| compound | space group | method | volume [Å³/atom] |
|---|---|---|---|
| Al4 Ga1 N5 | No. 160 | r²SCAN+rVV10 | 10.6 |
| Cd1 Cu2 Mg3 Rh2 Sb4 | No. 6 | r²SCAN+rVV10 | 19.6 |
| Ce1 O4 Th1 | No. 166 | DFT-r2SCAN | 14.0 |
| B4 Cd2 Hf3 | No. 164 | DFT-r2SCAN | 13.7 |
| Ir3 Si1 | No. 140 | DFT-PBEsol | 13.6 |
| B2 Co2 La1 | No. 139 | DFT-r2SCAN | 13.2 |
| Ba3 O9 Rh2 | No. 194 | DFT-r2SCAN | 14.9 |
| Li4Ta3Mo4Re3N16 | Amm2 | DFT-r2SCAN | 9.9 |